Simulation summary

SiO2 (space group P-1), Be substituting for Si (site 1 of 2), 1 in 12 / MS0 (remark: doubtful: it includes the strain energy of another functional's geometry) / substitutional energy 5.53 eV
HfW<sub>2</sub>TiSi<sub>4</sub> (space group Pm, #6), Al<sub>Si</sub> center (site 1 of 4), substituted fraction x = 1/16 / MACE-MPA-0 (machine-learned potential) (remark: doubtful: it relaxed to a cell whose proportions differ from the given one's by over 8%) / substitutional energy -0.26 eV
Zr<sub>2</sub>Zn<sub>3</sub>In<sub>3</sub> (space group Pmmm, #47), Hf<sub>Zr</sub> center, substituted fraction x = 1/8 / r²SCAN+SOC (remark: doubtful: it includes the strain energy of another functional's geometry) / substitutional energy 0.54 eV
ScFe12 (space group I4/mmm), Ru substituting for Fe (site 3 of 3), 1 in 24 / DFT-PBEsol / substitutional energy 0.18 eV
TiAl3-type Pd<sub>3</sub>In (space group I4/mmm, #139), Ca<sub>Pd</sub> center (site 2 of 2), substituted fraction x = 1/24 / DFT-HSE06 / substitutional energy -0.13 eV
Zr<sub>3</sub>Ag<sub>3</sub>S<sub>8</sub> (space group R-3m, #166), Hf<sub>Zr</sub> center, substituted fraction x = 1/6 / PET-OMAD-S (machine-learned potential) / substitutional energy -0.03 eV
MoP<sub>2</sub> (space group Cmc2<sub>1</sub>, #36), Zr<sub>Mo</sub> center, substituted fraction x = 1/12 / PET-OMAD-S (machine-learned potential) / substitutional energy -0.36 eV
In<sub>6</sub>AlSb<sub>7</sub> (space group I-4m2, #119), Ga<sub>In</sub> center (site 1 of 3), substituted fraction x = 1/12 / vdW-DF-C09 (remark: doubtful: it includes the strain energy of another functional's geometry) / substitutional energy -0.09 eV
chalcopyrite-ordered Ga<sub>2</sub>AsSb, Ge<sub>As</sub> center, substituted fraction x = 1/8 / DFT-PBEsol (remark: doubtful) / substitutional energy 0.87 eV
Ti<sub>3</sub>TaC (space group C2/m, #12), B<sub>C</sub> center, substituted fraction x = 1/6 / DFT-r2SCAN / substitutional energy 1.37 eV
V2O5 (space group P-1), Lu substituting for V (5-fold site), 1 in 8 / DFT-PBEsol (remark: doubtful: it includes the strain energy of another functional's geometry) / substitutional energy 1.65 eV
famatinite (Cu<sub>3</sub>SbS<sub>4</sub>), In<sub>Cu</sub> center (site 2 of 2), substituted fraction x = 1/12 / DFT-HSE06 (remark: doubtful: it includes the strain energy of another functional's geometry) / substitutional energy 0.86 eV
magnesium boron nitride (space group P4/mmm, No. 123), Zn incorporated on the B sublattice, 1 in 8 / r²SCAN+rVV10 / substitutional energy 2.94 eV
Mg<sub>3</sub>ZnAl<sub>3</sub> (space group P6<sub>3</sub>/m, #176), Ga<sub>Al</sub> center, substituted fraction x = 1/12 / DFT-HSE06 (remark: doubtful: it includes the strain energy of another functional's geometry) / substitutional energy -0.14 eV
Zn<sub>2</sub>Sn<sub>2</sub>PAs<sub>3</sub> (space group C2, #5), Si<sub>P</sub> center, substituted fraction x = 1/4 / DFT-r2SCAN / substitutional energy 1.47 eV
TaMo<sub>3</sub>S<sub>4</sub>Te<sub>4</sub> (space group Pm, #6), Bi<sub>Te</sub> center (site 3 of 4), substituted fraction x = 1/8 / DFT-HSE06 (remark: doubtful: it includes the strain energy of another functional's geometry) / substitutional energy 1.11 eV
In<sub>3</sub>Al<sub>2</sub>As<sub>5</sub> (space group I-4m2, #119), Si<sub>In</sub> center (site 2 of 2), substituted fraction x = 1/9 / SevenNet-l3i5+D3(BJ) (machine-learned potential) / substitutional energy 0.42 eV
L21 TiCo<sub>2</sub>Al, W<sub>Al</sub> center, substituted fraction x = 1/8 / DFT-PBEsol / substitutional energy 2.54 eV
IrSn<sub>2</sub> (space group Fm-3m, #225), Ti<sub>Sn</sub> center, substituted fraction x = 1/16 / TPSS (remark: doubtful: it includes the strain energy of another functional's geometry) / substitutional energy -0.96 eV
TiSnSe<sub>4</sub> (space group P-1, #2), In<sub>Sn</sub> center, substituted fraction x = 1/4 / r²SCAN+D3(BJ)-ATM (remark: doubtful: it includes the strain energy of another functional's geometry) / substitutional energy 0.11 eV
FrAt (space group Pm-3m, #221), I<sub>At</sub> center, substituted fraction x = 1/16 / PET-MAD-S 1.6 (machine-learned potential) / substitutional energy -0.52 eV
MgScZnIn (space group F-43m, #216), Li<sub>Mg</sub> center, substituted fraction x = 1/8 / DFT-PBEsol / substitutional energy -0.42 eV
α-As<sub>2</sub>Se<sub>3</sub>, Bi<sub>Se</sub> center (site 2 of 3), substituted fraction x = 1/24 / DFT (LDA) (remark: doubtful: it includes the strain energy of another functional's geometry) / substitutional energy 1.16 eV
Zr<sub>3</sub>VIn<sub>2</sub>C<sub>2</sub> (space group P3m1, #156), P<sub>C</sub> center (next to 3 V and 3 Zr), substituted fraction x = 1/8 / PET-OMat-S (machine-learned potential) / substitutional energy -0.57 eV